Calculated properties

| crystal | symmetry | case | functional | remark | result |
|---|---|---|---|---|---|
| La4ZnIn3 | P4/mmm | (001) surface, ending in In over La, In, La and Zn | r²SCAN | - | WF 3.96 eV |
| LaCuMgFeO₆ | Pc, no. 7 | - | r²SCAN | - | formation energy relative to the convex hull 81 meV atom⁻¹; E_coh per atom 5.21 eV atom⁻¹; ρ_calc 5.87 g/cm^3 |
| Li5AlO4 | Pbca | Fe on Li's site, site 8c at 0.17 0.62 0.61 | DD-RSH-CAM | - | charge-state transition level (+2/+1) referenced to the VBM 3.54 eV; charge-state transition level (+2/+1) under the CBM 5.58 eV; charge-state transition level (+1/0) referenced to the VBM 7.20 eV; charge-state transition level (+1/0) under the CBM 1.92 eV; charge-state transition level (0/−1) referenced to the VBM 9.06 eV; charge-state transition level (0/−1) under the CBM 0.06 eV |
| AgCu3O2 | R-3m | Ag on Cu's site, in the growth that favours it most | r2SCAN with HSE06 band edges | - | defect formation energy with E_F halfway between the VBM and CBM 0.61 eV |
| Sc6WO12 | R-3 | Sc migration by the vacancy mechanism, charge: 3, path: the easiest | HSE06 on a learned potential's paths | - | migration energy barrier 2.21 eV |
| Sr₃Te₂S(101̄2) surface | P3̄m1, no. 164 | terminated by Sr₃Te₂S over Sr₃Te₂S, from the bulk band edges | HSE06 | - | electron affinity (EA) 2.31 eV |
| LiCuO | I4/mmm, no. 139 | copper-site vacancy, in the growth that favours it most | r2SCAN with HSE06 band edges | further charges may be stable | charge-state 0 formation energy (E_F at the VB maximum) 1.63 eV; charge-state -1 formation energy (E_F at the VB maximum) 2.00 eV |
| BiZnO₃ | R3, no. 146 | interstitial hydrogen | r2SCAN with HSE06 band edges | further charges may be stable | charge-state transition level (+1/−1) referenced to the VBM 0.98 eV; charge-state transition level (+1/−1) under the CBM 0.49 eV |
| zinc-blende GaAs | F4̄3m, no. 216 | silicon replacing gallium next to sulfur replacing arsenic | HSE06 | - | E_b for Fermi level at the valence band maximum (> 0 is attractive) -0.62 eV; E_b for Fermi level in the middle of the gap (> 0 is attractive) -0.62 eV; E_b for Fermi level at the conduction band minimum (> 0 is attractive) 0.05 eV; E_b for neutral defects (> 0 is attractive) 0.05 eV |
| antiperovskite Ca3SnO | Pm-3m | interstitial Ca | HSE06 | further charges may be stable | charge-state transition level (+2/+1) referenced to the VBM 0.36 eV; charge-state transition level (+2/+1) under the CBM 0.01 eV; charge-state transition level (+1/0) referenced to the VBM 0.37 eV; charge-state transition level (+1/0) under the CBM 0.00 eV |
| Tl₇Ag₃₆Te₂₂ | Fm3̄m, no. 225 | neutral thallium-site vacancy, site 4a at 0 0 0, Tl-rich | r2SCAN+rVV10 | - | defect formation energy 0.88 eV |
| MnVS₄ | C2/m, no. 12 | - | r2SCAN+rVV10 | - | average volume per atom 17.9 Å³ per atom |
| Cs₂MnSnTe₄(0 0 1) surface | Fddd, no. 70 | terminated by Cs over 2 Te, from the bulk band edges | HSE06 | - | ionisation energy 4.89 eV |
| alpha-Al₂O₃ | R3̄c, no. 167 | oxygen self-interstitial next to fluorine replacing oxygen | HSE06 | F_O–O_i(0) has rearranged away from the named sites; F_O–O_i(-1) has rearranged away from the named sites | metastable charge-state transition level (0/−1) referenced to the VBM 2.05 eV; metastable charge-state transition level (0/−1) under the CBM 6.06 eV |
| Ba₄In₂Te₂Se₅ | P4/mbm, no. 127 | potassium replacing barium, site 4e at 0 0 0.29 | DD-RSH-CAM | further charges may be stable | charge-state transition level (0/−1) referenced to the VBM 0.45 eV; charge-state transition level (0/−1) under the CBM 2.62 eV |
| RhSbAs | P2₁/c, no. 14 | carbon replacing arsenic | r2SCAN with HSE06 band edges | - | charge-state transition level (+1/−1) referenced to the VBM 0.20 eV; charge-state transition level (+1/−1) under the CBM 0.39 eV |
| CaAl₂SiO₆ | Cc, no. 9 | lithium replacing calcium | r2SCAN with HSE06 band edges | further charges may be stable | charge-state transition level (0/−1) referenced to the VBM 2.00 eV; charge-state transition level (0/−1) under the CBM 4.64 eV |
| BaGa(BO₃)F₂ | P6₃/m, no. 176 | boron-site vacancy, in the growth that favours it most | r2SCAN with HSE06 band edges | further charges may be stable | charge-state +3 formation energy (E_F at the VB maximum) 0.57 eV; charge-state +2 formation energy (E_F at the VB maximum) 0.48 eV; charge-state +1 formation energy (E_F at the VB maximum) 2.25 eV; charge-state 0 formation energy (E_F at the VB maximum) 5.30 eV; charge-state -1 formation energy (E_F at the VB maximum) 8.17 eV; charge-state -2 formation energy (E_F at the VB maximum) 12.36 eV |
| Zn₂SeS | R3m, no. 160 | interstitial hydrogen | r2SCAN with HSE06 band edges | - | charge-state transition level (+1/−1) referenced to the VBM 1.66 eV; charge-state transition level (+1/−1) under the CBM 0.95 eV |
| Sc₃Ni₄Ge₄(0 0 1) surface | Immm, no. 71 | terminated by ScGe₂ over Sc and, on the other side, terminated by Sc over 2 Ni | r²SCAN | - | γ_avg 1.57 J m⁻²; mean direction-averaged surface stress (tensile positive) 1.5 N/m |
| BiScO3 | C2/c | N on O's site, site 8f at 0.16 0.46 0.37 | r2SCAN with HSE06 band edges | - | 0–0 transition energy for electron capture starting from charge state 0 2.50 eV; E_rel (e⁻ capture at q = 0) 0.83 eV; mean phonon energy of the q → q − 1 electron-capture transition with q = 0 46 meV; Huang–Rhys factor (lower bound) for electron capture in the 0 charge state 18.0; classical electron capture barrier ΔE_b (initial charge 0) 0.84 eV; vertical emission energy for radiative electron capture by the 0 state 1.67 eV |
| Ruddlesden-Popper SrLa₂Al₂O₇(0 0 1) surface | - | terminated by O over La, from the bulk band edges | r²SCAN | - | ionisation energy 4.25 eV |
| Y₄C₂Se | R3̄m, no. 166 | - | r2SCAN+rVV10 | - | net moment μ_net of the free-standing layer 1.58 μB per formula unit; monolayer thickness t (top to bottom atomic plane) 9.15 Å; layer strain upon isolation from the bulk 0.0 %; stacking period per layer in the parent crystal 12.81 Å; closest interlayer contact distance 4.20 Å |
| Ag2Al2TeS3 | C2 | S on Al's site, in the growth that favours it most | r2SCAN with HSE06 band edges | further charges may be stable | defect formation energy with E_F halfway between the VBM and CBM 3.55 eV |
| zinc-blende GaSb | - | tellurium replacing antimony next to silicon replacing antimony | HSE06 | - | E_b for Fermi level at the valence band maximum (> 0 is attractive) 0.23 eV; E_b for Fermi level in the middle of the gap (> 0 is attractive) 0.23 eV; E_b for Fermi level at the conduction band minimum (> 0 is attractive) 0.23 eV; E_b for neutral defects (> 0 is attractive) 0.99 eV |
| Ag₂Ga₂Se₃S | C2, no. 5 | nitrogen replacing selenium, site 4c at 0.24 0.24 0.27, in the growth that favours it most | r2SCAN with HSE06 band edges | - | defect formation energy with E_F halfway between the VBM and CBM 2.53 eV |
| LiCuCO₃ | P2₁/c, no. 14 | chlorine replacing oxygen, site 4e at 0.14 -0.0 0.32 | DD-RSH-CAM | - | charge-state transition level (+1/0) referenced to the VBM 1.89 eV; charge-state transition level (+1/0) under the CBM 3.64 eV; charge-state transition level (0/−1) referenced to the VBM 3.00 eV; charge-state transition level (0/−1) under the CBM 2.53 eV |
| TiMnPd₆(0 0 1) surface | P4/mmm, no. 123 | terminated by 2 Pd over TiPd and, on the other side, terminated by MnPd over 2 Pd | r²SCAN | - | γ_avg 1.61 J m⁻²; mean direction-averaged surface stress (tensile positive) 1.5 N/m |
| LiTaO₃(0 1 1) surface | Pnma, no. 62 | terminated by half a plane of O over half a plane of Li, half a plane of O and TaO, from the bulk band edges | HSE06 | - | electron affinity (EA) 4.49 eV |
| ErFe4Al8 | I4/mmm | (110) surface, ending in half a plane of Fe over 2 Al | r²SCAN | - | perpendicular relaxation of the outermost iron atoms away from the slab's central plane -0.15 Å |
| Ti₅Al₂C₃ MAX phase(101̄1) surface | - | terminated by half a plane of Ti over Al, Ti and Ti | r²SCAN | - | direction-averaged surface stress (tensile positive) 2.0 N/m |
| scheelite-type SrMoO₄ | - | carbon replacing oxygen, in the growth that favours it most | r2SCAN with HSE06 band edges | further charges may be stable | charge-state -2 formation energy (E_F at the VB maximum) 12.52 eV |